Calculated properties

CH3N(CH2)NH2(ads) on Rh(111) by rev-vdW-DF2 -> shortest C–Rh bond length between adsorbate and surface 2.07 Å, shortest N–Rh bond length between adsorbate and surface 2.13 Å, length of the C–N bond in the adsorbed state 1.48 Å, intramolecular N–N bond length of the adsorbed species 1.46 Å